DFT results

Q: What does r2SCAN+rVV10 give for tetrakis(dimethylamido)hafnium adsorbed on a full inhibitor layer of benzotriazole (bound by benzotriazole + OH* → C6H4N3* + H2O; 4.2 per nm²) on OH-terminated amorphous HfO2 (6.7 OH nm⁻²) (1.19 nm² of surface per supercell) (remark: one patch of a glass that a learned potential made)?
A: The shortest Hf–H distance between the molecule and an inhibitor (Hf in the molecule, H in the inhibitor) is 3.13 Å, the elevation of the precursor's Hf above the highest non-hydrogen atom of the undisturbed layer is 1.8 Å and the Bader net charge of the adsorbate is 0.01 e.

Task: estimate the r2SCAN+rVV10 result for tetrakis(dimethylamido)hafnium adsorbed on a full inhibitor layer of octylphosphonic acid (bound by OctPO3H2 → PC8H18O3* + ½ H2; 5.4 per nm²), less one molecule per cell, on pristine W(110) (1.48 nm² of surface per supercell) (remark: the reference layer relaxed to a lower form).
Answer: shortest Hf–H distance between the molecule and an inhibitor (Hf in the molecule, H in the inhibitor) 3.32 Å, elevation of the precursor's Hf above the highest non-hydrogen atom of the undisturbed layer 3.2 Å and Bader net charge of the adsorbate 0.02 e

Q: What does r2SCAN+rVV10 give for HfCl4 adsorbed on a full inhibitor layer of butanethiol (bound by BuSH → C4H9S* + ½ H2; 5.7 per nm²) on Ru(0001), with a quarter layer of O in hcp hollows (2×2) (1.76 nm² cell)?
A: The shortest Hf–H distance between the molecule and an inhibitor (Hf in the molecule, H in the inhibitor) is 3.08 Å, the elevation of the precursor's Hf above the highest non-hydrogen atom of the undisturbed layer is 3.1 Å and the Bader net charge of the adsorbate is 0.01 e.